Computed values

YGa3 in Pm-3m, -3% biaxial strain in the (001) plane
functional: LDA
density of states within about 0.2 eV of the Fermi level: 0.407 states/eV per atom
energy relative to the unstrained cell: 20.72 meV/atom
mean in-plane stress, positive in tension: -6.120 GPa

cubic RhRuMnGe in F-43m, -3% (001) biaxial strain
functional: rMS-RPBEl
density of states within about 0.2 eV of the Fermi level: 0.547 states/eV per atom
mean Fermi velocity: 2.640 10⁵ m/s
spin polarisation near the Fermi level: 93.15 %
largest spin moment on one atom: 3.464 μB

trigonal Ni2PtRu7 in P3m1
functional: HSE
density of states within about 0.2 eV of the Fermi level: 0.727 states/eV per atom

rhombohedral InPd4Mn2Sb in R-3m
functional: HSE
density of states within about 0.2 eV of the Fermi level: 0.304 states/eV per atom
spin polarisation near the Fermi level: -11.07 %
largest spin moment on one atom: 4.497 μB

tetragonal Ni3IrZr2Si4 in P-4m2, (001) biaxial strain, ε∥ = +1%, ε⊥ = 0
functional: GGA-PBEsol
density of states within about 0.2 eV of the Fermi level: 0.412 states/eV per atom

tetragonal InNi6Mn in P4/mmm
functional: WC
density of states within about 0.2 eV of the Fermi level: 1.136 states/eV per atom
spin polarisation near the Fermi level: -0.84 %
largest spin moment on one atom: 2.847 μB

tetragonal BeCuSe2 in I-42d
functional: r²SCAN
density of states within about 0.2 eV of the Fermi level: 0.679 states/eV per atom

cubic GaTiIr2 in Fm-3m, lattice fixed to that of Ir2ZnGa
functional: GGA-PBEsol
density of states within about 0.2 eV of the Fermi level: 1.279 states/eV per atom
mean Fermi velocity: 1.968 10⁵ m/s

Nb7Mo in P4/mmm, -1.5% biaxial strain in the (110) plane
functional: optB86b-vdW
density of states within about 0.2 eV of the Fermi level: 1.274 states/eV per atom

bcc Ag, +3.6% [001] uniaxial strain
functional: optB88-vdW
density of states within about 0.2 eV of the Fermi level: 0.277 states/eV per atom
mean Fermi velocity: 13.98 10⁵ m/s

orthorhombic Al6NiRh3 in Amm2, under an applied pressure of 4 GPa
functional: vdW-DF-C09
density of states within about 0.2 eV of the Fermi level: 0.436 states/eV per atom

tetragonal Al2NiPt2Ru3 in P4/mmm, sheared by +3.6% between the [001] and [110] axes
functional: HSE
density of states within about 0.2 eV of the Fermi level: 0.584 states/eV per atom

cubic CuCoRhNb in F-43m
functional: SCAN
density of states within about 0.2 eV of the Fermi level: 0.291 states/eV per atom
mean Fermi velocity: 3.760 10⁵ m/s

hexagonal AlNiPdTi in P-6m2, -2% (10-10) biaxial strain
functional: vdW-DF2
remark: doubtful: the differences between the cells may be largely numerical noise or rounding
density of states within about 0.2 eV of the Fermi level: 0.770 states/eV per atom

tetragonal RuTi2Si2 in P4/mbm, -2.4% [100] uniaxial strain
functional: HLE17
density of states within about 0.2 eV of the Fermi level: 0.625 states/eV per atom

tetragonal Zn2Pd5Cd in I4/mmm
functional: r²SCAN
remark: doubtful
density of states within about 0.2 eV of the Fermi level: 0.310 states/eV per atom

tetragonal Ni2AgSbTe4 in I-42m
functional: MGGAC
density of states within about 0.2 eV of the Fermi level: 0.719 states/eV per atom

cubic CeN in Fm-3m, -1% (111) biaxial strain
functional: r²SCAN
remark: doubtful
density of states within about 0.2 eV of the Fermi level: 1.140 states/eV per atom

rhombohedral Al2Zr5C3 in R-3m
functional: r2SCAN+SOC
density of states within about 0.2 eV of the Fermi level: 0.276 states/eV per atom

trigonal Al6Cu3Ru in P3m1, sheared by +2.4% between the [1-100] and [0001] axes
functional: GAM
density of states within about 0.2 eV of the Fermi level: 0.217 states/eV per atom
energy relative to the unstrained cell: 2.010 meV/atom
shear stress: 1.731 GPa

cubic Al4Ir3Pt in Im-3m
functional: PBEsol+SOC
density of states within about 0.2 eV of the Fermi level: 0.539 states/eV per atom

rhombohedral NiFe2B3 in R32, lattice fixed to that of Fe2RuB3
functional: LDA
density of states within about 0.2 eV of the Fermi level: 0.776 states/eV per atom
spin polarisation near the Fermi level: -28.86 %
largest spin moment on one atom: 0.469 μB

tetragonal Ga3Hf5 in P4/mmm
functional: N12
density of states within about 0.2 eV of the Fermi level: 0.555 states/eV per atom

tetragonal Au2Ag5 in I4/mmm, -1% (100) biaxial strain
functional: GGA-PBEsol
remark: doubtful: the k-mesh, or the interpolation on it, may be too coarse
density of states within about 0.2 eV of the Fermi level: 0.243 states/eV per atom